First-principles data

rev-vdW-DF2 predicts that Ta₂NbTe₆ in #8 ((100)-plane biaxial strain: -0.75%) has an electronic DOS in a window of about ±0.2 eV centered on the Fermi energy of 0.369 states/eV per atom.
AM05 predicts that C15 ScAl₂ has an electronic DOS in a window of about ±0.2 eV centered on the Fermi energy of 0.632 states/eV per atom.
vdW-DF-cx gives MoV₂ in #227 an electronic DOS in a window of about ±0.2 eV centered on the Fermi energy of 0.638 states/eV per atom.
r2SCAN+rVV10 gives TiSi3C3Sn in P3m1 an electronic DOS in a window of about ±0.2 eV centered on the Fermi energy of 0.209 states/eV per atom, a spin polarization near EF of 15.75 % and a max. atomic spin moment ms of 0.085 Bohr magnetons.
GGA-PBEsol predicts that SnSiGe₂ in #160 ((0001)-plane biaxial strain: -3%) has an electronic DOS in a window of about ±0.2 eV centered on the Fermi energy of 0.122 states/eV per atom, an elastic strain energy of 21.45 meV/atom and a ⟨σ∥⟩ (tension positive) of -4.471 GPa.
r²SCAN predicts that Li₂Au in #140 has an electronic DOS in a window of about ±0.2 eV centered on the Fermi energy of 0.278 states/eV per atom.
LDA predicts that EuGe2-type calcium disilicide ((112̄0)-plane biaxial strain: -0.75%) has an electronic DOS in a window of about ±0.2 eV centered on the Fermi energy of 0.187 states/eV per atom, a mean Fermi speed of 6.625 10⁵ m/s, an elastic strain energy of 0.987 meV/atom and a ⟨σ∥⟩ (tension positive) of -0.991 GPa.
LDA+SOC gives SbTe₄ in #124 (remark: doubtful) an electronic DOS in a window of about ±0.2 eV centered on the Fermi energy of 0.370 states/eV per atom.
LDA predicts that PtRhCo₂ in #166 has an electronic DOS in a window of about ±0.2 eV centered on the Fermi energy of 1.274 states/eV per atom, a mean Fermi speed of 3.259 10⁵ m/s, a spin polarization near EF of -49.59 % and a max. atomic spin moment ms of 1.955 Bohr magnetons.
LAK predicts that AuSbSSe in Amm2 (at 1 GPa) has an electronic DOS in a window of about ±0.2 eV centered on the Fermi energy of 0.202 states/eV per atom and a mean Fermi speed of 9.125 10⁵ m/s.
GGA-PBE gives PtAg₃ in #221 (remark: doubtful) an electronic DOS in a window of about ±0.2 eV centered on the Fermi energy of 0.293 states/eV per atom.
GGA-PBE predicts that InCu2AuSn2 in I4mm has an electronic DOS in a window of about ±0.2 eV centered on the Fermi energy of 0.425 states/eV per atom.